Simulation summary

crystal, symmetry, theory, formation energy [eV/atom]
SrCuGaP2, "I-4m2, No. 119", rev-vdW-DF2, -0.6
ordered TiSe0.5S0.5, "Imm2, No. 44", DFT-PBEsol, -1.4